With r2SCAN, we obtain for Ga substituting for In in a sheet of InSiTe3 (1 in 6) an a-axis lattice constant of 7.086 angstrom, a thickness between the outermost atoms of 3.803 angstrom, an average bond length at the dopant site (6 nearest neighbors) of 2.903 angstrom and an areal strain based on area per atom of -0.897 %. With PET-OMat-S (machine-learned potential), we obtain for CoCrP2 [P21/m] a ΔHf of -0.57 eV per atom. With DD-RSH-CAM, we obtain for a neutral Si vacancy (site 2 of 2) in SiO2 [Pmma] (36-atom cell) a calculated HOMO-LUMO gap of 8.760 eV, a total magnetic moment per cell of 4 μB and a maximum site-projected spin moment of 0.782 μB. With r2SCAN, we obtain for Te replacing Sb (Te(Sb)) in Al7P4Sb3 [R3] (1 out of 12) an a-axis lattice constant of 10.78 angstrom, a c-axis length of 9.973 angstrom, an average bond length at the dopant site (4 nearest neighbors) of 2.724 angstrom and a relative change in volume per atom of -0.219 %.